First-principles data

[HSE] HfO2/SiO2 gate stack on Si0.75Ge0.25(001) biaxially strained to Si, added S atom (bonded to 1 Si at 2.03 Å; 1.8 Å into the amorphous SiO2 from the Si0.75Ge0.25/SiO2 interface at the channel's lower face) at a Si dangling bond (backed by two Ge and one O) with added S (charge -1; 0.9 Å into the amorphous SiO2 from the Si0.75Ge0.25/SiO2 interface at the channel's lower face) in a stack (remark: one small model of the interface; the alloy is an ordered stand-in): intrinsic-atomic-orbital (IAO) charge of S (ground state) = -0.66 e
[HSE] Si4O5N2-on-silicon system with (001) substrate orientation, added S atom (bonded to 2 Si at 2.10 to 2.12 Å with an angle of 95°; 4.0 Å into the amorphous Si4O5N2 from the interface) at an N dangling bond (backed by two Si) with S in place of the N (charge 0; 4.0 Å into the amorphous Si4O5N2 from the interface) in a stack (remark: one small model of the interface): intrinsic-atomic-orbital (IAO) charge of S (ground state) = -0.43 e